Calculated properties

Q: What does r2SCAN meta-GGA give for a Pd atom occupying a Co lattice site in CoSn2 (I4/mcm, no. 140) (1 in 8)?
A: The electronic DOS in a window of about ±0.4 eV centered on the Fermi energy is 0.472 states/eV per atom.

Task: estimate the r²SCAN+SOC result for ordered Mg0.2Zn0.8Pt (P4/mmm, no. 123) (remark: doubtful: it includes the strain energy of another functional's geometry).
Answer: formation energy -0.65 eV/atom

Q: What does HISS+SOC give for Cu2HfSe3 (P2_1/m, no. 11)?
A: The calculated E_gap is 1.39 eV.

Q: What does PET-MAD-S 1.6 (machine-learned potential) give for a Na atom occupying a Ca lattice site (site 2 of 3) in ordered Sr0.5Ca2.5Mg2 (P4/mmm, no. 123) (1 in 20)?
A: The energy of substitution is 0.37 eV.

In the lab, Na2UF6 (P321) shows a = 5.95, c = 3.74 Å (β2).
Task: estimate the DFT (PBEsol) result for β2-Na2UF6.
Answer: unit-cell parameter a 5.992 Å and c-axis length 3.675 Å

Task: estimate the DFT (PBEsol) result for ordered Sc0.2Al0.8N (Imm2, no. 44) (remark: doubtful: it relaxed to a cell whose proportions differ from the given one's by over 8%).
Answer: mean atomic volume 11.2 A^3/atom

Task: estimate the r2SCAN meta-GGA result for Si2GeO6 (C222, no. 21).
Answer: mean atomic volume 14.5 A^3/atom

Q: What does SCAN give for a neutral interstitial O atom in ordered Sc0.25Al0.75N (Amm2, no. 38) (64-atom cell)?
A: The calculated largest eigenvalue gap in the neighborhood of the Fermi level is 3.106 eV and the calculated energy of the lowest unoccupied state relative to the highest occupied state is 3.106 eV.

Task: estimate the HSE06 hybrid DFT result for a PdCuSn(001) slab (I4/mmm, no. 139) (6.8 Å film).
Answer: calculated E_gap 0.00 eV

Task: estimate the GAM result for a TaMo2CN2(11-20) slab (P-6m2, no. 187) (4.3 Å film).
Answer: electron work function 4.02 eV

Q: What does BLYP give for a W2Pt4Ni3(001) slab (C2/m, no. 12) (15.1 Å film) (remark: doubtful: it includes the strain energy of another functional's geometry)?
A: The γ_surf is 1.47 J/m2.

Task: estimate the HLE17 result for ordered CaMo0.5W0.5O4 (P2/c, no. 13).
Answer: calculated E_gap 3.50 eV

Task: estimate the N12-SX result for the (100) surface of Al2BAs3 (I-4m2) (3.8 Å film).
Answer: electron affinity 3.48 eV

Task: estimate the r²SCAN+SOC result for a Pd2AuSi4(10-11) slab (R-3m, no. 166) (10.0 Å film) (remark: doubtful: it includes the strain energy of another functional's geometry).
Answer: γ_surf 0.89 J/m2

Task: estimate the HSE06 hybrid DFT result for the (101) surface of K2OsO2Cl4 (I4/mmm) (21.7 Å film) (remark: doubtful: the cells may differ in a second way, such as a distortion that only some of them made, so their differences needn't come from the stated change).
Answer: calculated E_gap 3.35 eV

Task: estimate the HSE06 hybrid DFT result for a Hf atom occupying an Au lattice site in purple plague (AuAl2) (6.25% Hf) (remark: doubtful: the k-mesh, or the interpolation on it, may be too coarse).
Answer: electronic DOS in a window of about ±0.4 eV centered on the Fermi energy 0.262 states/eV per atom

Task: estimate the HSE06 hybrid DFT result for a CsCl-type GdCu(110) slab (14.6 Å film).
Answer: electron work function 3.09 eV

Task: estimate the optPBE-vdW result for YRu2CP (Cmcm, no. 63).
Answer: electronic DOS in a window of about ±0.4 eV centered on the Fermi energy 0.387 states/eV per atom

Experiment gives SnO2 (P42/mnm) an electron affinity of 4.8 eV.
Q: What does HSE12 give for the (101) surface of rutile SnO2 (P42/mnm) (5.3 Å film)?
A: The electron affinity is 5.89 eV.

Q: What does DFT (PBEsol) give for a Pd3InSn(100) slab (C2/m, no. 12) (9.7 Å film)?
A: The γ_surf is 1.05 J/m2.

Q: What does DFT (PBEsol) give for a (100) slab of Pt4In (about 9 Å thick ({310} on the underlying cubic axes), with Pd for the outermost Pt)?
A: The electron work function is 4.80 eV.

Q: What does DFT (PBEsol) give for a Cr atom occupying an Al lattice site in A15 Nb3Al (Pm-3n, no. 223) (1 in 16)?
A: The electronic DOS in a window of about ±0.4 eV centered on the Fermi energy is 1.200 states/eV per atom.

Task: estimate the HSE06 hybrid DFT result for a neutral As-site vacancy in Cs2AuAs (Cmcm, no. 63) (32-atom cell) (remark: doubtful: the moment doesn't fit the electron count, so bands are partly filled on this k-mesh).
Answer: calculated largest eigenvalue gap in the neighborhood of the Fermi level 1.051 eV, calculated energy of the lowest unoccupied state relative to the highest occupied state 0.000 eV, net spin magnetisation per cell 0.750 Bohr magnetons and maximum local spin moment 0.033 Bohr magnetons

Q: What does HSE06 hybrid DFT give for a neutral Sr-site vacancy in SrCa2TeO6 (R-3, no. 148) (40-atom cell)?
A: The calculated largest eigenvalue gap in the neighborhood of the Fermi level is 4.189 eV, the calculated energy of the lowest unoccupied state relative to the highest occupied state is 0.745 eV, the net spin magnetisation per cell is 2 Bohr magnetons and the maximum local spin moment is 0.328 Bohr magnetons.